compound, symmetry, system, method, remark, result
hexagonal BaCuSb, "P6_3/mmc, no. 194", "Sn-on-Sb substitution (Sn_Sb), 1 in every 8 substituted", HSEsol, -, calculated E_LUMO − E_HOMO 0.000 eV
tetragonal ordered SrSe0.8Te0.2, "I4/m, no. 87", "Sb-on-Se substitution (Sb_Se), 1 in every 16 substituted", DD-r2SCANH, -, calculated E_LUMO − E_HOMO 1.598 eV; total spin moment m_s of the cell 1 Bohr magnetons; max. atomic spin moment m_s 0.539 Bohr magnetons
monoclinic SrV2O5, "P2_1/m, no. 11", "Rb-on-Sr substitution (Rb_Sr), 1 in every 4 substituted", HSE06, -, calculated E_LUMO − E_HOMO 0.000 eV
monoclinic In2AlAs2Sb, "Cm, no. 8", "Si-on-As substitution (Si_As) (next to 1 Al and 3 In), 1 in every 12 substituted", GGA-PBEsol, -, calculated E_LUMO − E_HOMO 0.000 eV
triclinic ordered GeS0.125Se0.25Te0.625, "P1, no. 1", "Bi-on-Te substitution (Bi_Te) (site 1 of 5), 1 in every 10 substituted", r2SCAN+SOC, -, calculated E_LUMO − E_HOMO 0.000 eV
monoclinic ordered In0.6Ga0.4P0.4Sb0.6, "C2, no. 5", -, optPBE-vdW, -, calculated E_LUMO − E_HOMO 0.020 eV
SrRuTeO6, P312, "F substituting for O, 1 in 18", N12, -, calculated E_LUMO − E_HOMO 0.032 eV
monoclinic In4N3P, "Pm, no. 6", "As-on-N substitution (As_N) (site 2 of 3), 1 in every 12 substituted", r²SCAN, -, calculated E_LUMO − E_HOMO 0.000 eV
monoclinic Hg2ZnSTe2, "Cm, no. 8", -, HSE06, "doubtful: the k-points may have missed a band edge, or a crossing of bands", calculated E_LUMO − E_HOMO 0.091 eV
La5Ru3Ga2, I213, "Pb substituting for Ga, 1 in 8", HSE06, -, calculated E_LUMO − E_HOMO 0.000 eV
monoclinic La4N2Se3, "C2/c, no. 15", "Ge-on-N substitution (Ge_N), x_Ge = 12.5%", HSE06, -, calculated E_LUMO − E_HOMO 0.948 eV; total spin moment m_s of the cell 1 Bohr magnetons; max. atomic spin moment m_s 0.361 Bohr magnetons
rhombohedral Ca2AgO6At, "R3, no. 146", "Se-on-At substitution (Se_At), 1 in every 4 substituted", HSE06, "doubtful: a missing or small moment may come from starting with too little spin, or none", calculated E_LUMO − E_HOMO 0.000 eV